{"formula": "trigonal PtAuGa2", "sg": "P-3m1", "case": "Ag substitutional on Au (AgAu), substitution level 1/9", "xc": "HSE06", "D(E) averaged from about 0.4 eV below to about 0.4 eV above EF [states/eV per atom]": 0.313}
{"formula": "hexagonal Mg3AlB8", "sg": "P6/mmm", "case": "neutral Al-on-Mg antisite defect (AlMg) (site 1 of 2), 48 atoms/cell", "xc": "r²SCAN", "D(E) averaged from about 0.4 eV below to about 0.4 eV above EF [states/eV per atom]": 0.160}
{"formula": "monoclinic TaNb4Se2S2", "sg": "C2/m", "case": "neutral missing Se atom (VSe), 27 atoms/cell", "xc": "GFN1-xTB (tight binding)", "D(E) averaged from about 0.4 eV below to about 0.4 eV above EF [states/eV per atom]": 1.463}
{"formula": "orthorhombic LaY3PtCu3", "sg": "Pmm2", "xc": "PBEsol", "D(E) averaged from about 0.4 eV below to about 0.4 eV above EF [states/eV per atom]": 0.809, "modulus of rigidity (Hill average) [GPa]": 22.34, "VRH-averaged elastic modulus E [GPa]": 61.02, "max. Γ phonon freq. (computed cell) [cm⁻¹]": 170.5, "mixing enthalpy with respect to Pmm2 Y4PtCu3 and Pmm2 La4PtCu3 [meV atom⁻¹]": 8.391, "polycrystalline Poisson's ratio ν (Hill average)": 0.366}
{"formula": "orthorhombic FeN2", "sg": "Pnnm", "xc": "HSEsol", "D(E) averaged from about 0.4 eV below to about 0.4 eV above EF [states/eV per atom]": 0.168}
{"formula": "tetragonal Y2CoNi4Ge3", "sg": "P-4m2", "case": "As substitutional on Ge (AsGe) (5-fold site), substitution level 1/9", "xc": "PBEsol", "remark": "doubtful: it relaxed to a cell whose proportions differ from the given one's by over 8%", "D(E) averaged from about 0.4 eV below to about 0.4 eV above EF [states/eV per atom]": 0.811, "electron spin polarization in an energy window around EF [%]": -21.16, "net spin magnetisation per cell [Bohr magnetons]": 6.28, "largest single-site spin moment (m_max) [Bohr magnetons]": 1.595}
{"formula": "Mg3Pt12Bi", "sg": "P4/mmm", "case": "Zn substituting for Pt (site 3 of 5), 1 in 24", "xc": "r2SCAN+rVV10", "D(E) averaged from about 0.4 eV below to about 0.4 eV above EF [states/eV per atom]": 0.563}
{"formula": "cubic Ta4AlS8", "sg": "F-43m", "case": "Br substitutional on S (BrS) (3-fold site), 3.12% Br substitution", "xc": "HSE06", "remark": "doubtful: the cells may differ in a second way, such as a distortion that only some of them made, so their differences needn't come from the stated change", "D(E) averaged from about 0.4 eV below to about 0.4 eV above EF [states/eV per atom]": 0.164}
{"formula": "L12 MnPt3", "sg": "Pm-3m", "xc": "r2SCAN-L", "D(E) averaged from about 0.4 eV below to about 0.4 eV above EF [states/eV per atom]": 0.778, "electron spin polarization in an energy window around EF [%]": 23.47, "largest single-site spin moment (m_max) [Bohr magnetons]": 3.853, "observed": "ordered moment 3.6 μB (Cu3Au type, for Mn, 77 K, atomically ordered)"}
{"formula": "trigonal NbTi2SiC4", "sg": "P3m1", "case": "B substitutional on C (BC) (next to 3 Si and 1 Ti), substitution level 1/16", "xc": "PBEsol", "D(E) averaged from about 0.4 eV below to about 0.4 eV above EF [states/eV per atom]": 0.320}
{"formula": "cubic Cu7Si", "sg": "Fm-3m", "case": "neutral missing Cu atom (VCu) (next to 12 Cu), 32 atoms/cell", "xc": "HSE06", "D(E) averaged from about 0.4 eV below to about 0.4 eV above EF [states/eV per atom]": 0.200}
{"formula": "MnFe3Ni2", "sg": "P4mm", "xc": "PBEsol", "D(E) averaged from about 0.4 eV below to about 0.4 eV above EF [states/eV per atom]": 1.220, "electron spin polarization in an energy window around EF [%]": -35.22, "single-crystal elastic constant C11 [GPa]": 197.1, "single-crystal elastic constant C12 [GPa]": 201.9, "single-crystal elastic constant C13 [GPa]": 159.9, "single-crystal elastic constant C33 [GPa]": 202.5}
{"formula": "hexagonal Zr5Pb3P", "sg": "P63/mcm", "case": "S substitutional on P (SP), substitution level 1/4", "xc": "PBEsol", "D(E) averaged from about 0.4 eV below to about 0.4 eV above EF [states/eV per atom]": 0.536}
{"formula": "Co13Ni3", "sg": "Amm2", "case": "neutral Ni vacancy (next to 10 Co and 2 Ni), 32-atom cell", "xc": "r²SCAN", "D(E) averaged from about 0.4 eV below to about 0.4 eV above EF [states/eV per atom]": 0.816, "electron spin polarization in an energy window around EF [%]": -68.32, "net spin magnetisation per cell [Bohr magnetons]": 50.44, "largest single-site spin moment (m_max) [Bohr magnetons]": 1.940}
{"formula": "trigonal La2Au3Zn6", "sg": "P31m", "case": "neutral missing Au atom (VAu), 33 atoms/cell", "xc": "HSE06", "D(E) averaged from about 0.4 eV below to about 0.4 eV above EF [states/eV per atom]": 0.486}
{"formula": "NbIr3", "sg": "Pm-3m", "case": "Sn substituting for Ir, 1 in 24", "xc": "r2SCAN+SOC", "D(E) averaged from about 0.4 eV below to about 0.4 eV above EF [states/eV per atom]": 0.390}
{"formula": "trigonal Nb2Pt3S6Se4", "sg": "P3m1", "case": "Ta substitutional on Nb (TaNb) (next to 6 S), substitution level 1/6", "xc": "LDA", "D(E) averaged from about 0.4 eV below to about 0.4 eV above EF [states/eV per atom]": 0.310}
{"formula": "tetragonal Ti4Ru2NiAl9", "sg": "P4mm", "xc": "HSE12s", "D(E) averaged from about 0.4 eV below to about 0.4 eV above EF [states/eV per atom]": 0.498}
{"formula": "trigonal TiCr3C2Si2", "sg": "P3m1", "xc": "OFR2", "D(E) averaged from about 0.4 eV below to about 0.4 eV above EF [states/eV per atom]": 0.650, "electron spin polarization in an energy window around EF [%]": 0.36, "largest single-site spin moment (m_max) [Bohr magnetons]": 1.251}
{"formula": "tetragonal Sr2AuCu3As4", "sg": "P-4m2", "case": "Al substitutional on As (AlAs) (site 1 of 3), substitution level 1/16", "xc": "r²SCAN", "D(E) averaged from about 0.4 eV below to about 0.4 eV above EF [states/eV per atom]": 0.321}
{"formula": "Ti4Ni2O", "sg": "Fd-3m", "case": "Mo substituting for Ti (16-fold site), 1 in 16", "xc": "PBEsol", "D(E) averaged from about 0.4 eV below to about 0.4 eV above EF [states/eV per atom]": 1.011, "electron spin polarization in an energy window around EF [%]": 2.28, "largest single-site spin moment (m_max) [Bohr magnetons]": 0.142}
{"formula": "tetragonal ordered Hf0.5Zr0.5Pd6In", "sg": "I4/mmm", "xc": "PBEsol", "D(E) averaged from about 0.4 eV below to about 0.4 eV above EF [states/eV per atom]": 0.458, "modulus of rigidity (Hill average) [GPa]": 73.93, "VRH-averaged elastic modulus E [GPa]": 195.6, "max. Γ phonon freq. (computed cell) [cm⁻¹]": 210.5, "mixing enthalpy with respect to P4/mmm HfPd6In and P4/mmm ZrPd6In [meV atom⁻¹]": -0.168, "polycrystalline Poisson's ratio ν (Hill average)": 0.323}
{"formula": "rhombohedral MnNi3", "sg": "R-3m", "xc": "PBEsol", "D(E) averaged from about 0.4 eV below to about 0.4 eV above EF [states/eV per atom]": 1.245, "electron spin polarization in an energy window around EF [%]": 17.23, "largest single-site spin moment (m_max) [Bohr magnetons]": 2.974, "observed": "MnNi3 (Pm-3m): ordered moment 3.2 μB (for Mn, ordered alloy)"}
{"formula": "rhombohedral Ta2Mn3Ge", "sg": "R-3m", "case": "Ti substitutional on Ta (TiTa), substitution level 1/8", "xc": "PBEsol", "D(E) averaged from about 0.4 eV below to about 0.4 eV above EF [states/eV per atom]": 0.976, "electron spin polarization in an energy window around EF [%]": 44.96, "net spin magnetisation per cell [Bohr magnetons]": 10.86, "largest single-site spin moment (m_max) [Bohr magnetons]": 1.070}